## HfMoCN (P3m1)
GGA-PBEsol results
ΔH_f: -0.58 eV/atom

## Sn2Se3Te, sheet
GGA-PBE results
remark: doubtful
workfunction: 5.27 eV